With transition-state theory on optB88-vdW//r²SCAN+rVV10, we obtain for the reaction O-[C8H11O2Si]* + Hf(NMe2)4 → O-Hf(NMe2)3* + [C8H11O2Si]NMe2 (Hf(NMe2)4 = tetrakis(dimethylamido)hafnium) at a full inhibitor layer of trimethoxy(phenyl)silane (bound by SiPh(OMe)3 + H* → SiC8H11O2* + CH4O; 2.1 per nm²) on a-SiO2 slab with 4.1 surface OH per nm² (1.45 nm² slab cell, gas phase at 10 Pa) (remark: not checked against measurements; one patch of a glass that a learned potential made; the slab has a lower form; with estimated vibrations) a decadic logarithm of the rate coefficient in s⁻¹ for reaction out of the adsorbed state at 250 °C of -7.1. With rev-vdW-DF2, we obtain for the CH2CHCHCH2 adsorbate on the N/Ti-terminated TiN(100) facet (remark: this method missed its lab check) an adsorption energy E_ads (negative = bound) of -1.10 eV and a formation energy relative to CH4(g) and H2(g) of 3.67 eV. Calculations on the Li + Ta system (two neutral atoms in free space) (ΔE = E_pair − ΣE_atom, lowest electronic state identified) with scalar-relativistic Hartree-Fock (remark: not checked against measurements) yield an interaction energy at a separation of 0.4 Å of 689.7 eV, an interaction energy at a separation of 0.45 Å of 496.4 eV, an interaction energy at a separation of 0.5 Å of 364.0 eV and an interaction energy at a separation of 0.6 Å of 206.7 eV. Calculations on an O atom (bonded to 1 In, 1 Ga and 1 Zn; 2.63 Å from the defect) at interstitial H (charge -1; as H on metal; nearest metals Ga at 1.6 Å, Zn at 1.8 Å, Zn at 2.9 Å, Ga at 3.1 Å and Zn at 3.5 Å) in amorphous InGaZnO4 with r2SCAN (remark: not checked against measurements; a learned potential made the glass; usually not the lowest form at this charge; includes a lasting rearrangement of the glass; without the cell's charged background, about 0.2 eV higher per unit of positive charge; with the core hole its sign may differ) yield an initial-state contribution to the O 1s binding energy shift from the average over O atoms in the defect-free film of -0.10 eV and an O 1s binding energy shift without final-state effects, relative to the same atom in the absence of the defect of 0.48 eV. Calculations on N on C's site next to S on C's site in 4H-SiC (P63mc) (4H polytype, charge +1, Cs symmetry, local vibrational mode: the 2nd highest of 2, in a phonon gap) with r2SCAN (remark: its lab check passed, but had no case like this) yield a harmonic wavenumber ν̃ of 661 1/cm, a harmonic vibrational frequency (96-site supercell, single k-point) of 646 1/cm, a harmonic LVM frequency (defect nitrogen as ¹⁵N instead of ¹⁴N) of 648 1/cm and a harmonic frequency with one ²⁸Si atom 1.87 Å from the defect's N replaced by ³⁰Si of 659 1/cm. Calculations on dissociation of adsorbed Co(CH2CHCH2) into Co(CH2CHCH)* and H* on Si-terminated CoSi2(111) with rev-vdW-DF2 (remark: this method missed its lab check) yield an E_a from the adsorbed reactant of 1.24 eV. With rev-vdW-DF2, we obtain for the dissociation of adsorbed CHNH into adsorbed HCN and H on Cu(111) (remark: this method missed its lab check) an E_a from the adsorbed reactant of 1.37 eV. With r2SCAN, we obtain for Ag (Fm-3m) (remark: not checked against measurements) a bulk ballistic conductance per unit area along [1-21] at 300 K of 0.868 ×10¹⁵ S/m².